With GGA-PBEsol, we obtain for CdHg2ZnS4 (C2) a direction-averaged hole mass m_h (harmonic mean) of 0.136 mₑ.

With optB88-vdW, we obtain for MgLaPdAg (R3m) (remark: doubtful: it includes the strain energy of another functional's geometry) an enthalpy of formation of -0.56 eV atom⁻¹.

Calculations on Mn4ZrTiSe8 (P-1) with GGA-PBEsol yield an enthalpy of formation of -0.69 eV atom⁻¹.

With HSE06, we obtain for SnGe11 (Cm) a density of states within about 0.4 eV of the Fermi energy of 0.015 states/eV per atom.

Calculations on Fe7InCN (F-43m) with SevenNet-l3i5 (machine-learned potential) yield a highest Γ-point phonon frequency of the simulation cell of 660.6 cm^-1 and an energy of mixing ΔE_mix (reference states: Fe7InN2 and Fe7InC2, both in space group Fm-3m) of -19.56 meV per atom.

Calculations on La2Zn2Al3 (Cmcm) with mBEEF yield a density of states within about 0.4 eV of the Fermi energy of 0.521 states/eV per atom.

Calculations on V10CuAu (C2/m) with PET-OMAD-S (machine-learned potential) yield an enthalpy of formation of 0.00 eV atom⁻¹.

Calculations on a S-on-P substitution (S_P) in cobalt phosphoselenide (CoPSe) (P2_1/c) (site fraction 1/8) with r²SCAN yield a calculated HOMO-LUMO energy gap ΔE_HL of 0.000 eV.

With GGA-PBEsol, we obtain for IrCoCuAl (1 1 0) (F-43m) (thickness t = 8.2 Å) a workfunction of 4.90 eV.

Calculations on RuFeP4 (1 1 0) (P2/m) (thickness t = 9.7 Å) with HISS yield a calculated smallest valence-to-conduction band gap at the same k-point of 0.420 eV.

With HSE06, we obtain for Sc2CuS (1 1 0) (Cmcm) (thickness t = 10.5 Å) a workfunction of 2.98 eV.

Calculations on a neutral Mo vacancy (V_Mo) (site 3 of 3) in W2Mo3AlN6 (P3m1) (relative to the pure elements, supercell of 48 atoms) with HSE06 (remark: doubtful: it includes the strain energy of another functional's geometry) yield a formation enthalpy of 1.88 eV.

With rMS-RPBEl, we obtain for TaNbZn6 (Pmm2) a density of states within about 0.4 eV of the Fermi energy of 0.532 states/eV per atom.

With HSE06, we obtain for a (0001)-oriented film of Ca3Mg4Y2 (ca. 10 Å thick, in the ordered crystal's own setting, outermost Ca sites occupied by Sr) a calculated bandgap of 0.00 eV.

With SevenNet-l3i5+D3(BJ) (machine-learned potential), we obtain for an O-on-S substitution (O_S) in In2S2Te (I4_1md) (site fraction 1/12) an energy of substitution of -1.24 eV.

With GGA-PBEsol, we obtain for In2SnMoO8 (Cmmm) an enthalpy of formation of -1.75 eV atom⁻¹.

With HSE06, we obtain for Cu2HgGeS2Te2 (1 1 0) (Fmm2) (thickness t = 14.5 Å) (remark: doubtful: the cells may differ in a second way, such as a distortion that only some of them made, so their differences needn't come from the stated change) a calculated smallest valence-to-conduction band gap at the same k-point of 0.731 eV.

With HSE06, we obtain for Zr3IrN (Cmcm) a density of states within about 0.4 eV of the Fermi energy of 0.398 states/eV per atom.

With GGA-PBEsol, we obtain for Fe3Ni4 (0 0 1) (Immm) (thickness t = 8.7 Å) a workfunction of 4.66 eV.

Calculations on the (001) surface of SrCuS2 (Cmcm) (6.8 Å film) with PBEsol+DMFT yield a largest screened d-shell local moment in the paramagnetic phase of 0.150 μ_B, a maximum short-time (τ = 0) d-shell moment of 0.527 μ_B and a ratio of the quasiparticle effective mass to the band mass of 1.093.

Calculations on HfNi2ZnAl4 (I4/mmm) with rVV10 yield a density of states within about 0.4 eV of the Fermi energy of 0.380 states/eV per atom.

With GGA-PBEsol, we obtain for ZrCoNiZn (1 1 0) (F-43m) (thickness t = 4.2 Å) an E_surf of 1.77 J/m2.

Calculations on a Hf-on-Sr substitution (Hf_Sr) (12-fold site) in Sr6ZnIn (C2/m) (site fraction 1/24) with GGA-PBEsol yield an energy of substitution of 2.86 eV.

Calculations on PtNi5 (P4/mmm) with r²SCAN yield an enthalpy of formation of 0.00 eV atom⁻¹.